Calculations on the gas-phase ligand exchange Ru(Me-amd)2(CO)2 + AlCl3 → Ru(Me-amd)Cl(CO)2 + Al(Me-amd)Cl2 (Me-amd: N,N'-dimethylacetamidinate) with ωB97X-D3(BJ) yield a length of the new aluminum–nitrogen bond in the second reaction product of 1.90 Å, a second-product Mayer bond order for the newly created Al–N bond of 1.46 and a partial atomic charge of aluminum in the second product (Hirshfeld method) of 0.46 e.
Calculations on the transition structure of the aqueous acid hydrolysis (H<sub>3</sub>O⁺) of Al-N in the Al(NH<sub>2</sub>)<sub>2</sub>(NH<sub>3</sub>)-NHAl(NH<sub>2</sub>)<sub>2</sub>(NH<sub>3</sub>) model cluster of AlN (3 further explicit waters, etchant at 1 mol/L, hydrolysis; at this point: Al-N breaks) with B3LYP-D4/C-PCM yield an Al–N_LG distance (LG: leaving group) of 2.931 Å and an imaginary frequency (absolute value) of 175 1/cm.